Simulation summary

DFT (PBEsol) run on PdAu (R-3m), Pt substituting for Au, under +0.8% of biaxial strain in the (0001) plane ({111} on the underlying cubic axes), 1 in 16 (remark: doubtful) finished: density of states within about 0.4 eV of the Fermi energy = 0.743 states/eV per atom
DFT (PBE) run on Li2ClF (P4/mmm) finished: formation energy per atom = -2.24 eV/atom
HSEsol run on AuTlI₄ (#14), isolated sheet, 2-layer finished: computed Eg = 0.90 eV
rev-vdW-DF2 run on silicon-I, substitutional antimony dopant (Sb(Si)), sublattice concentration 1/54 finished: computed widest band gap in the vicinity of the Fermi level = 0.584 eV, computed E_LUMO − E_HOMO = 0.000 eV; vs experiment: undoped Si (diamond structure, Fd-3m): band gap 1.12 eV
DFT (r2SCAN) run on ScAl3N4 (Pmm2), neutral Sc vacancy, 32-atom cell finished: total spin moment per cell = 3 Bohr magnetons, maximum site-projected spin moment = 0.502 Bohr magnetons
DFT (r2SCAN) run on Pb₂SeTe (0 0 1) (#2), d_slab = 21.8 Å finished: electron affinity = 3.45 eV
DFT (LDA) run on TiTaCo₆ (#123), neutral hydrogen interstitial (Hᵢ), 32-atom supercell finished: maximum host-atom displacement = 0.035 Å
SCAN run on cubic Laves phase HfZn₂, tantalum at the hafnium position (Ta(Hf)), 12.5% Ta substitution (remark: doubtful) finished: density of states within about 0.4 eV of the Fermi energy = 0.842 states/eV per atom
MACE-MPA-0 (machine-learned potential) run on In₂PSb (#166) finished: elastic stiffness coefficient c44 = 34.90 GPa, ν (Hill average) = 0.324, polycrystalline longitudinal elastic wave velocity vl = 3.635 km s⁻¹, aggregate shear-wave velocity VS = 1.856 km s⁻¹, Debye temperature from elastic constants = 211.9 K
DFT (LDA) run on AgCuAu₂Sn₂ (#63) (remark: doubtful: it includes the strain energy of another functional's geometry) finished: formation energy per atom = -0.06 eV/atom
PBE+D3(BJ) run on AgAl, (11-20) slab, thickness of about 9 Å, with substitution of the outermost Al by In finished: workfunction = 3.88 eV
DFT (LDA) run on ScNbSi₂ (0 1 0) (#26), d_slab = 15.6 Å finished: density of states within about 0.2 eV of the Fermi energy = 0.551 states/eV per atom
DFT (PBEsol) run on Ti5Al2C3 (R-3m) finished: density of states within about 0.4 eV of the Fermi energy = 0.353 states/eV per atom
DFT (PBEsol) run on Cu₂O (cuprous oxide) (#224), (1 1 1) surface plane, d_slab = 9.8 Å finished: avg. NN distance rNN = 1.829 Å, distance between the top and bottom atomic planes of the slab = 8.689 Å, smallest interatomic separation = 1.806 Å
revPBE run on SrPbTiSnO₆ (#216) finished: average volume per atom = 13.5 Å^3/atom
revTPSS run on ferroelectric sodium nitrite (1 1 0), d_slab = 12.1 Å finished: electron affinity = 3.02 eV